Simulation summary

Task: estimate the r2SCAN result for Ge4La12S28Sn (P1).
Answer: valence-band separation Ev1 − Ev2 0.01 eV

Task: estimate the r2SCAN result for H6PdRhSr2 (I4/mmm).
Answer: cell volume per atom 11.1 Å³/atom

Q: What does r2SCAN give for Au5BaCaSi2 (P4/mmm)?
A: The real part of the relative permittivity at 633 nm is -4.7 and the imaginary permittivity ε″ at 633 nm is 12.

Q: What does r2SCAN give for MnRh14Pt (P4/mmm)?
A: The nearest-neighbour spacing d(Rh–Rh) is 2.68 Å, the first-neighbor distance r(Mn–Rh) is 2.69 Å and the first-neighbor distance r(Rh–Pt) is 2.69 Å.

Q: What does r2SCAN give for BaF10Sn2 (C2/c)?
A: The E_above_hull is 2 meV atom⁻¹, the cohesive energy of the solid is 4.42 eV/atom, the mass per unit volume is 5.05 g/cm^3 and the DFT+SOC formation energy is -3.077 eV/atom.

Q: What does r2SCAN give for Cu2O5Pr2 (Pbam)?
A: The first-neighbor distance r(Cu–O) is 1.91 Å and the first-neighbor distance r(Pr–O) is 2.49 Å.

Q: What does r2SCAN give for GaO6PtTa (P42nm)?
A: The density of states effective mass for electrons is 0.64 m_e, the conduction band effective density of states Nc at 300 K is 1.3e+19 cm⁻³, the energy difference between the first and second conduction bands is 0.58 eV, the hole effective mass is 3.5 m_e, the effective hole mass for density of states calculations is 8.2 m_e and the hole effective density of states (Nv) at 300 K is 5.9e+20 cm⁻³.

Q: What does HSE06 give for F6FeKPd (P312)?
A: The calculated smallest direct band-gap energy Eg,dir is 4.14 eV.